Calculated properties

CaNb5In4 (P4/mmm), spin-orbit: if heavy | isotropic Eliashberg theory in r2SCAN | r2SCAN superconducting transition temperature from isotropic Eliashberg theory including any spin-orbit correction: 3.8 K
intermetallic BaZnSnBi (I4/mmm) | r2SCAN+rVV10 | V/N: 31.1 Å³/atom
cadmium beryllium selenide (Cd3BeSe4) (P-43m), (210) slab | r2SCAN+rVV10 | γ_surf: 0.74 J/m^2
indium monoselenide (Pnnm), temperature: 600, bands: hse06, carriers: electrons, doping: 19 | perturbation theory (r2SCAN) | ion-clamped dielectric constant passed to AMSET: 10.7
titanium tantalum oxide (TiTaO4) (Cmm2) | PBEsol | formation energy per atom: -2.93 eV per atom
HfNb3C4 (P-3m1) | PBEsol | modulus of elasticity in shear: 179 GPa | elastic modulus: 449 GPa
(105) intermetallic BaPt2Be2 surface (I4/mmm) | r2SCAN | γ_surf: 1.04 J/m^2
(001) PbBiTeI3 surface (P-4m2) | r2SCAN+rVV10 | γ_surf: 0.22 J/m^2
zinc nickel oxide (Zn2NiO4) (P4_122), temperature: 300 | HSE06 | HSE06 lattice thermal conductivity κ_lat in the c direction at room temperature from the phonon Boltzmann equation: 15.99 W/(m·K)
GaV2O4F (C2/m) | r2SCAN+U | largest atomic magnetic moment: 1.53 μ_B | net magnetization: 0.00 T | E(lowest non-FM order) − E(FM): -2 meV per magnetic atom
sodium tungsten nitride (NaWN2) (P6_3/mmc) | rev-vdW-DF2 | theoretical density: 8.83 g/cc | decomposition energy ΔE_d (compound minus competing phases): 29 meV atom⁻¹ | density of states at the Fermi level: 0.70 per eV per atom
tungsten rhenium carbide (WRe2C2) (P6_3/mmc), (10-11) slab | r2SCAN | vacuum work function: 5.04 eV
(110) Cs2AuH2I surface (P4/mmm) | r2SCAN+rVV10 | ionisation energy: 5.02 eV
cobalt nickel hydride (CoNi3H6) (P1) | r2SCAN | theoretical density: 6.31 g/cc | decomposition energy ΔE_d (compound minus competing phases): 94 meV atom⁻¹ | E_coh: 3.19 eV per atom | density of states at the Fermi level: 0.22 per eV per atom
lithium strontium germanide (Li2Sr3Ge3) (Cmcm), (130) slab | r2SCAN+rVV10 | γ_surf: 0.76 J/m^2
Li2BaTb3ScTe6 (R3m) | r2SCAN | V/N: 29.0 Å³/atom
HgGe5Si2SbAs (Imm2) | r2SCAN | theoretical density: 5.58 g/cc | decomposition energy ΔE_d (compound minus competing phases): 90 meV atom⁻¹ | E_coh: 3.40 eV per atom | density of states at the Fermi level: 0.13 per eV per atom
KNaEuNbO5 (P4/nmm) | r2SCAN | V/N: 14.7 Å³/atom
(103) intermetallic FeNiBe2 surface (P4/mmm) | r2SCAN | vacuum work function: 4.76 eV
Be2GeO4 (I-42d) | HSE06 | computed minimum direct energy gap: 6.05 eV | computed band gap with SOC: 6.02 eV | theoretical density: 4.25 g/cc | decomposition energy ΔE_d (compound minus competing phases): 74 meV atom⁻¹ [observed: Be2GeO4 (R-3): density 3.868 g/cm³]
K6Mg3H4F8 (I-4m2) | TASK | computed difference between the minimum direct gap and the fundamental gap with the TASK functional: 0.02 eV
scandium osmium silicide (Sc2Os3Si) (P6_3/mmc) | r2SCAN | computed energy gap: 0.00 eV
Sn4As (R-3m), start: r²SCAN | G0W0@r2SCAN | G0W0 quasiparticle lifetime of electrons 2 eV above the Fermi level: 9.1 fs | inelastic mean free path of electrons at 2 eV from one-shot GW: 13.6 nm | G0W0 hole lifetime at 2 eV: 8.2 fs | inelastic mean free path (IMFP) of 2 eV holes from G₀W₀: 7.5 nm | inelastic mean free path of electrons at 5 eV from one-shot GW: 2.8 nm
cuprous oxide (Fd-3m) | HSE06 | computed minimum direct energy gap: 2.65 eV [observed: Cu2O (cuprite, Pn-3m): band gap 2.2 eV]
MgBe4Te4S (P3m1), carriers: holes | a model fitted to full electron-phonon transport (PBEsol, on bands fitted to HSE06's, with spin-orbit coupling) | highest direction-averaged hole power factor (PF), modeled by a fit to full matrix elements: 9.6 μW/(cm K²)
cesium potassium antimonide (CsKSb) (R-3m) | r2SCAN+rVV10 | lattice thermal conductivity κ_a at room temperature from r2SCAN BTE calculations: 0.54 W/(m·K) | κ_L along b at room temperature (r2SCAN, phonon BTE): 0.54 W/(m·K) | phonon thermal conductivity along the c axis at room temperature from r2SCAN Boltzmann transport calculations: 0.43 W/(m·K) | phonon mean free path at 50% cumulative lattice thermal conductivity at room temperature (BTE, r2SCAN): 13.4 nm | κ_L (avg., isotopically pure, 300 K, r2SCAN-BTE): 0.50 W/(m·K) | fractional four-phonon contribution to the inverse lifetime of heat-carrying phonons at room temperature from Boltzmann transport theory at the r2SCAN level: 15.2 %
intermetallic Ag2HgZn2 (I4/mmm) | r2SCAN+rVV10 | B_0: 100 GPa
CdGa36P36S (R3), spin-unpolarized | r2SCANh | theoretical density: 4.17 g/cc
(011) alpha-tin selenide surface (Pnma) | r2SCAN | γ_surf: 0.24 J/m^2
PbCdSiSe4 (Fdd2), temperature: 300 | r2SCAN+rVV10 | phonon thermal conductivity along the c axis at room temperature from r2SCAN Boltzmann transport calculations: 0.52 W/(m·K)
intermetallic NaPd3Hg4Tl (P6/mmm) | r2SCAN | theoretical density: 11.08 g/cc | decomposition energy ΔE_d (compound minus competing phases): 5 meV atom⁻¹ | E_coh: 2.16 eV per atom | density of states at the Fermi level: 0.28 per eV per atom
intermetallic HfTiPt4Zn2 (P4/mmm) | Meep, on r2SCAN | dense L/S contrast of the mask: 94.3 % | mask-induced best-focus difference between two pitches: 7.3 nm